Calculated properties

Compound	Symmetry	Functional	Result
MgZrPdCu	F-43m	r²SCAN	average Bader volume per Mg atom 5.7 Å^3; average Bader volume per Zr atom 14.7 Å^3; average Bader volume per Pd atom 26.3 Å^3; average Bader volume per Cu atom 20.4 Å^3
V2Ni3Pd	Pmm2	r²SCAN	average Bader volume per V atom 9.7 Å^3; average Bader volume per Ni atom 12.1 Å^3; average Bader volume per Pd atom 15.9 Å^3